Computed values

## trigonal MgPb2S2Se (space group P3m1), neutral sulfur-site vacancy (VS) (next to 3 Mg and 3 Pb), relative to the pure elements, supercell of 24 atoms
BLYP results
remark: doubtful: it includes the strain energy of another functional's geometry
formation energy E_f: 2.32 eV

## trigonal Co2Ga4Hf3 (space group P3), neutral cobalt-site vacancy (VCo) (next to 3 Ga and 6 Hf), relative to the pure elements, supercell of 27 atoms
r2SCAN+rVV10 results
remark: doubtful: it includes the strain energy of another functional's geometry
formation energy E_f: 1.66 eV

## orthorhombic Co13V3 (space group Amm2), neutral cobalt-site vacancy (v_Co) (site 6 of 7), 32-atom supercell, V-rich conditions
r2SCAN results
remark: doubtful
formation energy E_f: 1.83 eV

## orthorhombic NiSi3Zr2 (space group Fmmm), neutral zirconium-site vacancy (VZr) (next to 2 Ni and 10 Si), relative to the pure elements, supercell of 24 atoms
HSE06 results
remark: doubtful: it includes the strain energy of another functional's geometry
formation energy E_f: 4.22 eV

## monoclinic CNSe2Y4 (space group P2/m), neutral native yttrium interstitial (Y_i), relative to the pure elements, supercell of 32 atoms
SOGGA results
remark: doubtful: it includes the strain energy of another functional's geometry
formation energy E_f: 4.89 eV

## trigonal C6Hf5Zr (space group P-3m1), neutral hafnium-site vacancy (VHf) (site 1 of 3), relative to the pure elements, supercell of 36 atoms
HSE06 results
remark: doubtful: it includes the strain energy of another functional's geometry
formation energy E_f: 11.02 eV

## monoclinic Al2CuY (space group C2/m), neutral aluminum-site vacancy (VAl), relative to the pure elements, supercell of 36 atoms
MACE-MPA-0 (machine-learned potential) results
formation energy E_f: 1.77 eV

## monoclinic CsHgNaS2 (space group C2/m), neutral interstitial hydrogen atom (H_i), relative to the pure elements, supercell of 30 atoms
r2SCAN results
formation energy E_f: 1.32 eV

## monoclinic Ag6CaIn6 (space group C2/m), neutral interstitial carbon atom (C_i), relative to the pure elements, supercell of 26 atoms
HSE06 results
remark: doubtful: it includes the strain energy of another functional's geometry
formation energy E_f: 3.81 eV

## monoclinic La3Ni8Sc (space group Cm), neutral lanthanum-site vacancy (VLa) (next to 4 La and 12 Ni), relative to the pure elements, supercell of 36 atoms
PBEsol results
formation energy E_f: 0.17 eV

## CuTi4InSe8 (space group I-4m2), neutral In-on-Ti antisite, 28-atom cell, from the pure elements
PET-OMat-S (machine-learned potential) results
formation energy E_f: 1.86 eV

## orthorhombic Al4Cu2NiRh (space group Amm2), neutral rhodium-site vacancy (VRh), relative to the pure elements, supercell of 32 atoms
OFR2 results
remark: doubtful: it includes the strain energy of another functional's geometry
formation energy E_f: 1.95 eV